Calculations on NaCa3I7 [P-1] (temperature: 300) with Boltzmann equation in PET-MAD, on a structure that the potential relaxed and DFT didn't yield an average phonon thermal conductivity at room temperature from Boltzmann transport with an ML potential of 0.50 W/(m K), a phonon thermal conductivity in the direction of highest conductivity at room temperature from Boltzmann transport calculations with an ML potential of 0.65 W/(m K), a lowest directional lattice thermal conductivity at room temperature from the Boltzmann transport equation with a machine-learning interatomic potential of 0.24 W/(m K), a lattice thermal conductivity anisotropy ratio κ_max/κ_min at room temperature (BTE, machine-learned potential) of 2.78, an isotopically pure mean κL at room temperature (MLIP, BTE) of 0.50 W/(m K) and an average fractional linewidth Γ/ω at room temperature from the phonon BTE with an ML potential of 4.2 %.
Calculations on SrSe3 [P-421m] (temperature: 300) with Boltzmann equation in PET-MAD, on a structure that the potential relaxed and DFT didn't yield an average phonon thermal conductivity at room temperature from Boltzmann transport with an ML potential of 0.79 W/(m K), a phonon thermal conductivity in the direction of highest conductivity at room temperature from Boltzmann transport calculations with an ML potential of 0.85 W/(m K), a lowest directional lattice thermal conductivity at room temperature from the Boltzmann transport equation with a machine-learning interatomic potential of 0.76 W/(m K), a lattice thermal conductivity anisotropy ratio κ_max/κ_min at room temperature (BTE, machine-learned potential) of 1.12, an isotopically pure mean κL at room temperature (MLIP, BTE) of 0.80 W/(m K) and an average fractional linewidth Γ/ω at room temperature from the phonon BTE with an ML potential of 4.7 %.
With Boltzmann equation in PET-MAD, on a structure that the potential relaxed and DFT didn't, we obtain for P2S [Fddd] (temperature: 300) an average phonon thermal conductivity at room temperature from Boltzmann transport with an ML potential of 3.03 W/(m K), a phonon thermal conductivity in the direction of highest conductivity at room temperature from Boltzmann transport calculations with an ML potential of 3.37 W/(m K), a lowest directional lattice thermal conductivity at room temperature from the Boltzmann transport equation with a machine-learning interatomic potential of 2.74 W/(m K), a lattice thermal conductivity anisotropy ratio κ_max/κ_min at room temperature (BTE, machine-learned potential) of 1.23, an isotopically pure mean κL at room temperature (MLIP, BTE) of 3.04 W/(m K) and an average fractional linewidth Γ/ω at room temperature from the phonon BTE with an ML potential of 1.6 %.
With Boltzmann equation in PET-OMat, on a structure that the potential relaxed and DFT didn't, we obtain for Ca2YbI6 [P-31m] (temperature: 300) an average phonon thermal conductivity at room temperature from Boltzmann transport with an ML potential of 0.86 W/(m K), a phonon thermal conductivity in the direction of highest conductivity at room temperature from Boltzmann transport calculations with an ML potential of 0.87 W/(m K), a lowest directional lattice thermal conductivity at room temperature from the Boltzmann transport equation with a machine-learning interatomic potential of 0.85 W/(m K), a lattice thermal conductivity anisotropy ratio κ_max/κ_min at room temperature (BTE, machine-learned potential) of 1.03, an isotopically pure mean κL at room temperature (MLIP, BTE) of 0.86 W/(m K) and an average fractional linewidth Γ/ω at room temperature from the phonon BTE with an ML potential of 2.9 %.
Calculations on KRhO2 [R-3m] (temperature: 300, grain: 20) with Boltzmann equation in PET-MAD, on a structure that the potential relaxed and DFT didn't yield an average phonon thermal conductivity at room temperature from Boltzmann transport with an ML potential of 35.61 W/(m K), a phonon thermal conductivity in the direction of highest conductivity at room temperature from Boltzmann transport calculations with an ML potential of 46.52 W/(m K), a lowest directional lattice thermal conductivity at room temperature from the Boltzmann transport equation with a machine-learning interatomic potential of 13.8 W/(m K), a lattice thermal conductivity anisotropy ratio κ_max/κ_min at room temperature (BTE, machine-learned potential) of 3.37, an isotopically pure mean κL at room temperature (MLIP, BTE) of 37.03 W/(m K) and an average fractional linewidth Γ/ω at room temperature from the phonon BTE with an ML potential of 0.5 %.
Calculations on AgIn2Te3I [Cm] (temperature: 300) with Boltzmann equation in PET-MAD, on a structure that the potential relaxed and DFT didn't yield an average phonon thermal conductivity at room temperature from Boltzmann transport with an ML potential of 1.16 W/(m K), a phonon thermal conductivity in the direction of highest conductivity at room temperature from Boltzmann transport calculations with an ML potential of 1.73 W/(m K), a lowest directional lattice thermal conductivity at room temperature from the Boltzmann transport equation with a machine-learning interatomic potential of 0.68 W/(m K), a lattice thermal conductivity anisotropy ratio κ_max/κ_min at room temperature (BTE, machine-learned potential) of 2.53, an isotopically pure mean κL at room temperature (MLIP, BTE) of 1.16 W/(m K) and an average fractional linewidth Γ/ω at room temperature from the phonon BTE with an ML potential of 3.5 %.
Calculations on KAlSiS4 [I222] (temperature: 300) with Boltzmann equation in PET-MAD, on a structure that the potential relaxed and DFT didn't yield an average phonon thermal conductivity at room temperature from Boltzmann transport with an ML potential of 2.85 W/(m K), a phonon thermal conductivity in the direction of highest conductivity at room temperature from Boltzmann transport calculations with an ML potential of 7.32 W/(m K), a lowest directional lattice thermal conductivity at room temperature from the Boltzmann transport equation with a machine-learning interatomic potential of 0.55 W/(m K), a lattice thermal conductivity anisotropy ratio κ_max/κ_min at room temperature (BTE, machine-learned potential) of 13.33, an isotopically pure mean κL at room temperature (MLIP, BTE) of 2.89 W/(m K) and an average fractional linewidth Γ/ω at room temperature from the phonon BTE with an ML potential of 3.8 %.
With Boltzmann equation in PET-MAD, on a structure that the potential relaxed and DFT didn't, we obtain for BaPdF4 [I4/mcm] (temperature: 300) an average phonon thermal conductivity at room temperature from Boltzmann transport with an ML potential of 2.09 W/(m K), a phonon thermal conductivity in the direction of highest conductivity at room temperature from Boltzmann transport calculations with an ML potential of 2.45 W/(m K), a lowest directional lattice thermal conductivity at room temperature from the Boltzmann transport equation with a machine-learning interatomic potential of 1.90 W/(m K), a lattice thermal conductivity anisotropy ratio κ_max/κ_min at room temperature (BTE, machine-learned potential) of 1.29, an isotopically pure mean κL at room temperature (MLIP, BTE) of 2.09 W/(m K) and an average fractional linewidth Γ/ω at room temperature from the phonon BTE with an ML potential of 5.7 %.
Calculations on ZrNI [P4_2/nmc] (temperature: 300) with Boltzmann equation in PET-MAD, on a structure that the potential relaxed and DFT didn't yield an average phonon thermal conductivity at room temperature from Boltzmann transport with an ML potential of 6.95 W/(m K), a phonon thermal conductivity in the direction of highest conductivity at room temperature from Boltzmann transport calculations with an ML potential of 10.23 W/(m K), a lowest directional lattice thermal conductivity at room temperature from the Boltzmann transport equation with a machine-learning interatomic potential of 0.37 W/(m K), a lattice thermal conductivity anisotropy ratio κ_max/κ_min at room temperature (BTE, machine-learned potential) of 27.70, an isotopically pure mean κL at room temperature (MLIP, BTE) of 6.99 W/(m K) and an average fractional linewidth Γ/ω at room temperature from the phonon BTE with an ML potential of 2.2 %.
With Boltzmann equation in PET-MAD, on a structure that the potential relaxed and DFT didn't, we obtain for AgTaB2O6 [R-3] (temperature: 300) an average phonon thermal conductivity at room temperature from Boltzmann transport with an ML potential of 3.80 W/(m K), a phonon thermal conductivity in the direction of highest conductivity at room temperature from Boltzmann transport calculations with an ML potential of 4.69 W/(m K), a lowest directional lattice thermal conductivity at room temperature from the Boltzmann transport equation with a machine-learning interatomic potential of 2.02 W/(m K), a lattice thermal conductivity anisotropy ratio κ_max/κ_min at room temperature (BTE, machine-learned potential) of 2.33, an isotopically pure mean κL at room temperature (MLIP, BTE) of 3.83 W/(m K) and an average fractional linewidth Γ/ω at room temperature from the phonon BTE with an ML potential of 2.1 %.
With Boltzmann equation in PET-MAD, on a structure that the potential relaxed and DFT didn't, we obtain for Rh2S3 [R-3c] (temperature: 300) an average phonon thermal conductivity at room temperature from Boltzmann transport with an ML potential of 23.05 W/(m K), a phonon thermal conductivity in the direction of highest conductivity at room temperature from Boltzmann transport calculations with an ML potential of 23.54 W/(m K), a lowest directional lattice thermal conductivity at room temperature from the Boltzmann transport equation with a machine-learning interatomic potential of 22.05 W/(m K), a lattice thermal conductivity anisotropy ratio κ_max/κ_min at room temperature (BTE, machine-learned potential) of 1.07, an isotopically pure mean κL at room temperature (MLIP, BTE) of 23.18 W/(m K) and an average fractional linewidth Γ/ω at room temperature from the phonon BTE with an ML potential of 0.5 %.
Calculations on BaSb2O6 [P-31m] (temperature: 300) with Boltzmann equation in PET-MAD, on a structure that the potential relaxed and DFT didn't yield an average phonon thermal conductivity at room temperature from Boltzmann transport with an ML potential of 7.67 W/(m K), a phonon thermal conductivity in the direction of highest conductivity at room temperature from Boltzmann transport calculations with an ML potential of 9.54 W/(m K), a lowest directional lattice thermal conductivity at room temperature from the Boltzmann transport equation with a machine-learning interatomic potential of 3.93 W/(m K), a lattice thermal conductivity anisotropy ratio κ_max/κ_min at room temperature (BTE, machine-learned potential) of 2.42, an isotopically pure mean κL at room temperature (MLIP, BTE) of 7.72 W/(m K) and an average fractional linewidth Γ/ω at room temperature from the phonon BTE with an ML potential of 1.0 %.